DFT results

ScIrSi₃ [I4mm], 193Ir Mössbauer spectroscopy by r²SCAN -> ΔEQ(Ir) -1.35 mm/s, EFG Vzz (Ir) -8.73 ×10²¹ V/m², electric field gradient asymmetry η at the iridium nucleus 0.00
PtIn₃Ga₃Ge₂ [P6̄2m] by r²SCAN -> EFG Vzz (Pt) 5.00 ×10²¹ V/m², electric field gradient asymmetry η at the platinum nucleus 0.00
FeRu₄Ga₃ [I4/mmm] by r2SCAN + spin-orbit coupling -> Fe orbital moment for magnetization along [0 1 −0.32] 0.056 Bohr magnetons, Ru orbital moment for magnetization along [0 1 −0.32] -0.007 Bohr magnetons, Fe orbital moment for magnetization along [0 1 0.38] 0.057 Bohr magnetons, Ru orbital moment for magnetization along [0 1 0.38] -0.008 Bohr magnetons
CaBiF6 [C2/m] by r2SCAN+rVV10 -> calculated direct band gap 0.69 eV, calculated Eg^SOC 0.48 eV